Within r2SCAN meta-GGA, Nb2NiCo3 (space group R-3m) is found to have a calculated E_gap of 0.00 eV.